r²SCAN run on MnPt8Cu2 (space group C2/m, no. 12) finished: formation energy = -0.24 eV/atom
r²SCAN run on Hf2Ru5GaSi2 (space group P4/mbm) finished: formation energy = -0.76 eV/atom
r²SCAN run on NaNiUSe3 (space group Cmcm, no. 63) finished: formation energy = -1.21 eV/atom
r²SCAN run on FeIr4Zn2Ge (space group P4/mmm, no. 123) finished: formation energy = -0.26 eV/atom
r2SCAN+rVV10 run on C6H8N2O (space group P21/c) finished: formation energy = -0.20 eV/atom
r²SCAN run on CaLa5In6 (space group Cmmm, no. 65) finished: formation energy = -0.63 eV/atom
r2SCAN+rVV10 run on CoTaTe3 (space group P2_1/m, no. 11) finished: formation energy = -0.30 eV/atom
r²SCAN run on La2RhIrIn4 (space group Amm2, no. 38) finished: formation energy = -0.73 eV/atom
r²SCAN run on La2CuGa (space group P4/mmm, no. 123) finished: formation energy = -0.36 eV/atom
r²SCAN run on Pd3Bi2As (space group Cmc2_1, no. 36) finished: formation energy = -0.31 eV/atom
r²SCAN run on Sc6Mg5Tl (space group Cmmm) finished: formation energy = -0.12 eV/atom
r²SCAN run on Sc4Mo2In3C3 (space group C2/c) finished: formation energy = -0.59 eV/atom
r²SCAN run on BaCaCuSi3 (space group Fmmm, no. 69) finished: formation energy = -0.48 eV/atom
r2SCAN+rVV10 run on ordered K0.4Na0.6At (space group C2/m, no. 12) finished: formation energy = -1.32 eV/atom
r2SCAN+rVV10 run on C19H14FN3O3 (space group P-1) finished: formation energy = -0.08 eV/atom
r2SCAN+U run on Na2ZnMn2O6 (space group C2/m) finished: formation energy = -1.92 eV/atom